Calculated properties

| Compound | Case | Functional | Remark | Thermodynamically stable charge state with E_F at the 4H-SiC valence band maximum [e] | Stable charge state for E_F at the 4H-SiC conduction band minimum [e] |
|---|---|---|---|---|---|
| Si vacancy with added 2 H near the interface of SiO2 on 4H-SiC(11-20) | 2.3 Å into the 4H-SiC from interface 1 | TASK | one site in one model; shallow levels aren't counted; a broken-symmetry spin state | 0.00 | -2 |